Computed values

formula  space group  case  functional  remark  result
(11-20) RbScTe2 surface  P63/mmc, no. 194  10.6 Å film  r2SCAN+D3(BJ)  -  IP 4.28 eV
Au3In4Sn2  I-4m2, no. 119  -  r2SCAN+SOC  doubtful: it includes the strain energy of another functional's geometry  E_f -0.25 eV per atom
LiZrPdIn  F-43m, no. 216  neutral zirconium on the palladium site, 32-atom cell  HSE06 hybrid DFT  doubtful: the moment doesn't fit the electron count, so bands are partly filled on this k-mesh  computed occupied-unoccupied gap 0.000 eV; net spin magnetisation per cell 3.25 μB; maximum local spin moment 0.878 μB
Ca4Bi4O8I3Br  Cm, no. 8  -  TASK  -  electron band mass 0.69 m₀
La2AgCu3As4  C222, no. 21  zinc atom occupying an arsenic lattice site (site 2 of 3), 1 in 12  r2SCAN meta-GGA  -  electronic DOS in a window of about ±0.4 eV centered on the Fermi energy 0.188 states/eV per atom
ordered TiIn0.8Ga0.2  P4/mmm, no. 123  -  r2SCAN+D3(BJ)-ATM  -  cell volume per atom 18.0 Å³/atom
(100) TaNiGe surface  Pnma, no. 62  6.2 Å film  DFT-LDA  doubtful: it includes the strain energy of another functional's geometry  surface energy σ 3.25 J m-2
InAlS2  Pnma  -  r2SCAN+rVV10  -  computed largest energy gap near the Fermi level 1.157 eV; computed occupied-unoccupied gap 1.157 eV
KRb2Tl3I6  C2/m, no. 12  -  TPSS  -  cell volume per atom 48.3 Å³/atom
(11-20) Ta4SnC2As surface  P-6m2, no. 187  8.1 Å film  HSE06 hybrid DFT  -  computed energy gap 0.00 eV
(100) BaSrSi surface  Pnma, no. 62  16.8 Å film  HSE06 hybrid DFT  -  mean nearest-neighbour (NN) spacing 3.268 Å; distance between the top and bottom atomic planes of the slab 16.17 Å; minimum interatomic distance 3.125 Å
YCuBC  P4/nmm  -  TM  -  electronic DOS in a window of about ±0.4 eV centered on the Fermi energy 0.280 states/eV per atom
(100) LaInOSe2 surface  P4/nmm, no. 129  8.2 Å film  r2SCAN+D4  -  electron affinity χ 3.00 eV
LiOsCl6  C2/m, no. 12  neutral hydrogen in an interstitial position, 32-atom cell, from the pure elements  rVV10  -  E_f -0.18 eV
ScHfIr2  I4/mmm  (100) surface, 8.8 Å film  r2SCAN+D3(BJ)  doubtful  electronic DOS in a window of about ±0.2 eV centered on the Fermi energy 0.582 states/eV per atom
Rh3Zn  R-3m, no. 166  -  GGA-PBEsol  -  electronic DOS in a window of about ±0.4 eV centered on the Fermi energy 1.173 states/eV per atom
LaNbPO  P4/nmm  (100) surface, 10.0 Å film  HISS  -  electronic DOS in a window of about ±0.2 eV centered on the Fermi energy 0.273 states/eV per atom
YRuPbSi  P21/m, no. 11  -  HSEsol  -  cell volume per atom 20.2 Å³/atom
Cs4RuO4  C2/m, no. 12  -  GGA-PBEsol  -  net spin moment 0.22 μB per atom
Mg2Pd3Sn  P-3m1  (11-20) surface, 11.3 Å film  r2SCAN meta-GGA  -  electronic DOS in a window of about ±0.2 eV centered on the Fermi energy 0.384 states/eV per atom
IrSb2  P21/c, no. 14  -  HSE06 hybrid DFT  doubtful: it includes the strain energy of another functional's geometry  E_f -0.57 eV per atom
(10-11) Ba2Ag6In surface  P-3m1, no. 164  8.2 Å film  mBEEF  -  work function Φ 3.28 eV
(11-20) Ga2NAs surface  R3m, no. 160  5.4 Å film  r2SCAN+rVV10  -  electron affinity χ 4.57 eV
Pt5Al  Cmmm, no. 65  -  DFT-LDA  -  electronic DOS in a window of about ±0.2 eV centered on the Fermi energy 0.800 states/eV per atom